Si0.5Ge0.5(100)-(2×1), with one H on each dimer atom versus amorphous HfO2 with 6.7 OH per nm², initial uptake of tetrakis(dimethylamido)hafnium after the inhibitor butanethiol (100 Pa; a full layer wherever it stays), p_precursor = 10 Pa | transition-state theory on rev-vdW-DF2//r2SCAN+rVV10 (no better than guessing on published processes) (remark: this method missed its lab check on sticking probabilities; first steps on ideal surfaces, not a film's selectivity; one patch of a glass that a learned potential made; the limits are for a further step that takes 1 s or no time; this approach missed its lab check on selectivity; uptake on H-terminated SiGe may be too low; uptake on HfO2 may be too low) | lower limit of log10 of the uptake-rate selectivity for H-terminated SiGe over HfO2 at 150 °C -3.0 | lower limit of log10 of the uptake-rate selectivity for H-terminated SiGe over HfO2 at 250 °C -3.4 | high end of the range of log10 uptake rate ratios for H-capped SiGe over HfO2 at 150 °C 6.2 | high end of the range of log10 uptake rate ratios for H-capped SiGe over HfO2 at 250 °C 6